DFT results

formula & symmetry & method & enthalpy of mixing ΔH$_{mix}$ from the Imm2 end members Pb$_{2}$CdSSe$_{2}$ and Pb$_{2}$CdTeSe$_{2}$ [meV/atom] \\
\hline
Cd2Pb4SSe4Te & C2 & HSE06 & -0.489 \\